V2CrGe6 (C222) by DFT (r2SCAN) => resistivity × MFP, worst axis 36.1 ×10⁻¹⁶ Ω m², current spin polarisation P -73 %
Sr2Au4In3Sn (P-4m2) by DFT (r2SCAN) => ρ 9.43 g/cm³
Co2MnGe (Fm-3m) by DFT (r2SCAN) => log-log slope of magnetic moment versus volume 0.33, bulk modulus of elasticity 211 GPa
CaFeNb2N4 (Cmcm) by DFT (r2SCAN) => calcium electric field gradient (Vzz) 2.89 ×10²¹ V/m², EFG asymmetry parameter η at the Ca site 0.16, Ca quadrupolar coupling magnitude 2.85 MHz, highest zero-field quadrupole resonance frequency of the Ca nuclei 0.608 MHz, iron electric field gradient (Vzz) 3.64 ×10²¹ V/m², EFG asymmetry parameter η at the Fe site 0.85
Ag3MoO3F3 (R3) by DFT (r2SCAN) => average Ag Bader charge 0.79 e, average Mo Bader charge 2.83 e, average O Bader charge -0.99 e, average F Bader charge -0.75 e
Sc2Hf3TiN6 (C2/m) by DFT (r2SCAN) => bulk modulus 250 GPa
Ti3NbS6 (R-3) by DFT (r2SCAN) => second-order elastic constant C11 159 GPa, second-order elastic constant C12 39.3 GPa, second-order elastic constant C13 58.1 GPa, second-order elastic constant C33 101 GPa, second-order elastic constant C44 70.0 GPa, second-order elastic constant C14 -0.6 GPa
RbNaAgF6 (C2) by DFT (r2SCAN) => CBM effective mass 42.00 m_0
Ag2HgSnF8 (P2/m) by DFT (r2SCAN) => hole effective mass along the b axis 3.0 m_0, mh* along [101] 8.7 m_0
La3Rh4Zn4 (Immm) by DFT (r2SCAN) => 5d orbital population per La atom (occupied states) 2.3, centroid of the occupied La 5d PDOS (EF = 0) -2.57 eV, 4f orbital population per La atom (occupied states) 0.2, centroid of the occupied La 4f PDOS (EF = 0) -1.78 eV, 4d orbital population per Rh atom (occupied states) 8.6, centroid of the occupied Rh 4d PDOS (EF = 0) -2.16 eV
MnHC2O3 (P21/c) by DFT (r2SCAN) => Pugh's ductility index (B/G) 2.80, longitudinal sound velocity vL 5.15 km s⁻¹, transverse elastic wave velocity vt 2.53 km s⁻¹, mean sound velocity vm 2.84 km s⁻¹, Debye temperature 388 K, minimum lattice thermal conductivity 1.2 W/m-K
Ba3Ga5 (Cmcm) by DFT (r2SCAN) => L* 74, a* 1, color parameter b* -4, chroma (C*ab) 4